{"formula": "monoclinic TaV4S8", "sg": "C2/m, no. 12", "xc": "r2SCAN meta-GGA", "mean distance from V to its 6 nearest neighbours [Å]": 2.438, "mean distance from Ta to its 6 nearest neighbours [Å]": 2.471}
{"formula": "monoclinic trivanadium tetrasulfide", "sg": "C2/m, no. 12", "xc": "r2SCAN meta-GGA", "mean distance from V to its 6 nearest neighbours [Å]": 2.421}